At the rev-vdW-DF2 level, Rh(C2H4)2(acac) adsorbed on Rh(111) precovered with 10.2 H per nm² (1.57 nm² cell, acac: acetylacetonate) shows a longest C–O bond in the adsorbed species of 1.39 Å.